First-principles data

crystal, symmetry, theory, result
Pb2SnO6, P4_2/mnm, HSE06, calculated least direct gap 0.79 eV
BaCu2O4, I4_1/a, HSE06, calculated least direct gap 2.26 eV; calculated band gap with spin-orbit coupling 2.22 eV
CaAg2O4, C2/c, HSE06, calculated least direct gap 2.66 eV
FeSc2S4, Fd-3m, HSE06, calculated least direct gap 2.20 eV